crystal; symmetry; case; theory; remark; calculated band-gap energy [eV]; experimental value
Pt3Pd2; R-3m, No. 166; (10-11) slab, thickness t = 9.5 Å; DFT (PBEsol); -; 0.0; -
ordered Ga0.8Al0.2As; Imm2, No. 44; (100) slab, thickness t = 8.1 Å; HSE06@PBE; doubtful: the k-points may have missed a band edge, or a crossing of bands; 1.6; Ga0.8Al0.2As (alloy, F-43m): band gap = 1.7 eV (film, host layers of quantum well solar cell)
Ti2AuCu; P4mm; (110) surface, 4.5 Å film; DFT (PBEsol); -; 0.0; -
Tl3VSeS3; R3m; -; r2SCAN0; -; 3.1; -